1. Mg 2-atom cluster on dimerized Si(100)-(2×1) carrying a single H on every dimer atom, putative global minimum, unreacted with the surface: HSE06+D3(BJ)//r2SCAN+rVV10 (remark: the same calculation in r2SCAN+rVV10 missed its lab check; the intact adatom is only metastable) energy per atom to break the cluster up completely into isolated adatoms on the surface 0.12 eV, dissociation energy for loss of one atom as an isolated adatom 0.25 eV
2. a 5-atom Rh cluster on α-cristobalite SiO2(101) with 4.9 NH2 per nm², lowest form found, unreacted with the surface: r2SCAN+rVV10 (remark: this method missed its lab check; the surface is metastable, as it has a lower form) energy per atom to break the cluster up completely into isolated adatoms on the surface 0.92 eV, energy per atom relative to the bulk metal 2.63 eV, average energy per atom needed to remove all atoms of the cluster from the surface to vacuum as free atoms 3.15 eV